DFT results

compound, system, method, minimum intra-cluster Nb-Nb bond length [angstrom], shortest adsorbate–Cu(surface) distance [angstrom], cluster charge by Bader (QTAIM) partitioning [e], net spin magnetization of the cluster by Hirshfeld partitioning [μB], "E_adh, frozen free-cluster reference (positive = bound) [eV]"
4-atom Nb nucleus on a Cu(100) substrate, most stable horizontal arrangement, r²SCAN+rVV10, 2.41, 2.58, 1.41, 0.0, 10.35